Calculated properties

When the neutral Hf vacancy (VHf) in Hf₄NiSi [I422] (24-atom simulation cell, with respect to the elemental phases) is calculated with PET-OMAD-S (machine-learned potential), the E_form is 2.9 eV.

We ran GGA-PBEsol on the neutral O vacancy (VO) (2-fold site) in La₂Zr₂O₅Te₂ [I4/mmm] (33-atom simulation cell, with respect to the elemental phases) and found that its E_form is 6.6 eV.